Sc2Ir3In2 (space group Cm); MACE-MPA-0 (machine-learned potential); volume: 19 Å³/atom